At the r2SCAN meta-GGA level, a (11-20) thin film of YHf2N3 (approximately 10 Å thick, indexed in the ordered unit cell, with Sc on the outermost Y sites) shows a calculated band gap of 0.0 eV.

At the r2SCAN+SOC level, a neutral vacancy on the Pt sublattice (site 2 of 3) in La2Pt4AlGe3 (P-4m2) (30-atom host supercell) (remark: doubtful: the cell may not be fully relaxed) shows a N(E) within ~0.4 eV of EF of 0.516 states/eV per atom.

At the DFT-LDA level, the (110) facet of BaSrPdAg (F-43m) (thickness t = 13.5 Å) (remark: doubtful: it includes the strain energy of another functional's geometry) shows a surface energy of 0.6 J/m².

According to r2SCAN meta-GGA, a neutral vacancy on the Ge sublattice (site 11 of 11) in SnGe11 (Pm) (supercell size: 24 atoms, chemical potential limit: Sn-rich) has a defect formation enthalpy ΔHf of 2.6 eV.

According to PET-MAD-S 1.6 (machine-learned potential), Rb3KCl8 (P1) has a transverse wave speed cT in a polycrystalline solid of 1.407 km/s and a Debye temperature ΘD from the average sound velocity of 143.7 K.

At the r2SCAN meta-GGA level, the (110) facet of Mg5Hf3 (P4/mmm) (thickness t = 6.6 Å) shows an avg. NN distance rNN of 3.074 Å, a separation of the film's two opposite outermost atomic planes of 4.433 Å and a shortest nearest-neighbor distance of 2.999 Å.

According to DFT (PBEsol), Ca substituting for Mg in MgLa2PtO6 (P21/c) (1 in 4) has an energy of substitution of 0.1 eV.

At the PET-MAD-S 1.6 (machine-learned potential) level, a Ta atom occupying a Nb lattice site in L12 NbRu3 (1/8 substitution) shows an energy of substitution of -0.2 eV.

At the MACE-MPA-0+D3(BJ) (machine-learned potential) level, neutral Hg on the Cd site (site 2 of 5) in Cd5HgS3Se3 (Cm) (36-atom cell, chemical potentials of the pure elements) shows a defect formation enthalpy ΔHf of 0.9 eV.

According to PBE0@PBE, the (100) facet of BaSrZr2O6 (I-42m) (thickness t = 8.7 Å) has a calculated minimum direct band gap of 6.162 eV.

At the PET-OMat-S (machine-learned potential) level, a neutral vacancy on the Ge sublattice in W2GeSi3 (P2_1/m) (24-atom cell, chemical potentials of the pure elements) shows a defect formation enthalpy ΔHf of 1.5 eV.

According to optPBE-vdW, a neutral vacancy on the Sr sublattice in SrMg2Ag9 (R-3m) (48-atom cell, chemical potentials of the pure elements) (remark: doubtful: it includes the strain energy of another functional's geometry) has a defect formation enthalpy ΔHf of 2.4 eV.